Within r²SCAN+rVV10, an AlP(110)/CuGaS2(110) junction is found to have an ideal work of separation of 1.89 J/m^2, a shortest nearest-neighbour distance across the interface of 2.23 Å and an interface dipole potential of -0.0602 eV. a LaRhO3(100)/SiC(110) (F-43m) junction was studied in r²SCAN+rVV10, where its ideal work of separation equals 4.32 J/m^2, its shortest nearest-neighbour distance across the interface equals 1.64 Å and its interface dipole potential equals -1.11 eV. Within r²SCAN+rVV10, a BaMg2As2(10-11)/Ag3AsSe3(11-20) junction is found to have an ideal work of separation of 0.793 J/m^2, a shortest nearest-neighbour distance across the interface of 2.53 Å and an interface dipole potential of -1.28 eV. Within r²SCAN+rVV10, a BaMg2As2(0001)/AgAlS2(110) junction is found to have an ideal work of separation of 0.950 J/m^2, a shortest nearest-neighbour distance across the interface of 2.36 Å and an interface dipole potential of -1.64 eV. Within r²SCAN+rVV10, Cmce P(010) on Pbcn CaB2O4(101) is found to have an ideal work of separation of 0.301 J/m^2, a shortest nearest-neighbour distance across the interface of 3.03 Å and an interface dipole potential of 0.107 eV. P-3m1 CaZn2P2(0001) on P-31m Li2ZrF6(10-10) was studied in r²SCAN+rVV10, where its ideal work of separation equals 0.329 J/m^2, its shortest nearest-neighbour distance across the interface equals 2.41 Å and its interface dipole potential equals 0.861 eV. a Rb2S(111)/Bi2Se3(0001) junction was studied in r²SCAN+rVV10, where its ideal work of separation equals 0.237 J/m^2, its shortest nearest-neighbour distance across the interface equals 3.35 Å and its interface dipole potential equals -1.69 eV. a Rb3AuO(110)/SrTiO3(110) junction was studied in r²SCAN+rVV10, where its ideal work of separation equals 0.389 J/m^2, its shortest nearest-neighbour distance across the interface equals 2.96 Å and its interface dipole potential equals -2.55 eV. a FeAs2(001)/CaSnF6(01-12) junction was studied in r²SCAN+rVV10, where its ideal work of separation equals 0.620 J/m^2, its shortest nearest-neighbour distance across the interface equals 2.06 Å and its interface dipole potential equals -0.217 eV. Al(111)/Ti-terminated Ti2SC(0001) was studied in r²SCAN+rVV10, where its ideal work of separation equals 3.52 J/m^2, its adhesion work (no more than twice the surface energy of the metal) equals 2.06 J/m^2, its contact angle (CA) equals 0 deg and its separation between the metal and substrate slabs equals 2.35 Å. Within r²SCAN+rVV10, a BaSe(100)/Ga2AsP(100) [zincblende (110)] junction is found to have an ideal work of separation of 0.406 J/m^2, a shortest nearest-neighbour distance across the interface of 2.56 Å and an interface dipole potential of -1.51 eV. Within r²SCAN+rVV10, an orthorhombic perovskite BaTiO3(100)/Sr3V2O8(0001) junction is found to have an ideal work of separation of 1.20 J/m^2, a shortest nearest-neighbour distance across the interface of 1.96 Å and an interface dipole potential of 2.60 eV. Within r²SCAN+rVV10, Fd-3m Ge(100) on Pm-3m BaSnO3(100) is found to have an ideal work of separation of 1.86 J/m^2, a shortest nearest-neighbour distance across the interface of 1.95 Å and an interface dipole potential of 0.513 eV. a Ru2Si(001)/Ir(110) junction was studied in r²SCAN+rVV10, where its ideal work of separation equals 6.02 J/m^2, its shortest nearest-neighbour distance across the interface equals 2.43 Å and its contact potential Vc equals -0.389 eV. P-4m2 AlInAs2(100) [zincblende (110)] on Pnma SrV2O6(001) was studied in r²SCAN+rVV10, where its ideal work of separation equals 0.582 J/m^2, its shortest nearest-neighbour distance across the interface equals 1.78 Å and its interface dipole potential equals 0.750 eV. an Au(111)/Rb2SnCl6(111) junction, coincidence cell 2 was studied in r²SCAN+rVV10 (remark: this method failed a lab check: work of separation), where its ideal work of separation equals 0.372 J/m^2. Within r²SCAN+rVV10, a Nb5Ge3(110)/polar orthorhombic ZrO2(110) junction (remark: this method failed a lab check: work of separation) is found to have an ideal work of separation of 2.44 J/m^2. a SrBi2Ta2O9(100)/Ag2ZnSnS4(001) junction was studied in r²SCAN+rVV10, where its ideal work of separation equals 0.506 J/m^2, its shortest nearest-neighbour distance across the interface equals 2.49 Å and its interface dipole potential equals 0.281 eV. I-42d SiO2(001) on R-3m BaTiF6(01-12), fit 3 was studied in r²SCAN+rVV10, where its ideal work of separation equals 1.16 J/m^2, its shortest nearest-neighbour distance across the interface equals 1.62 Å and its interface dipole potential equals 1.02 eV. Within r²SCAN+rVV10, an Al(100)/CsICl2(12-32) junction (remark: this method failed a lab check: work of separation) is found to have an ideal work of separation of 0.875 J/m^2. Within r²SCAN+rVV10, a LiO(0001)/SnS2(0001) junction, coincidence cell 2 is found to have an ideal work of separation of 0.420 J/m^2, a shortest nearest-neighbour distance across the interface of 2.44 Å and an interface dipole potential of -1.98 eV. Within r²SCAN+rVV10, a CdTe(110)/SrNb2O6(010) junction is found to have an ideal work of separation of 0.392 J/m^2, a shortest nearest-neighbour distance across the interface of 2.37 Å and an interface dipole potential of 0.551 eV. a cubic HfO2(111)/TiO2(100) (P4_2/mnm) junction was studied in r²SCAN+rVV10, where its ideal work of separation equals 1.64 J/m^2, its shortest nearest-neighbour distance across the interface equals 1.79 Å and its interface dipole potential equals -0.660 eV. Within r²SCAN+rVV10, Pm-3m RuAl(100) on Fm-3m Rh(100) is found to have an ideal work of separation of 4.97 J/m^2, a shortest nearest-neighbour distance across the interface of 2.42 Å and a contact potential Vc of -0.558 eV.